Simulation summary

[GGA-PBEsol] NiCoMo (112̄0) surface (space group P3m1), t_film = 5.2 Å: specific surface energy = 2.51 J/m^2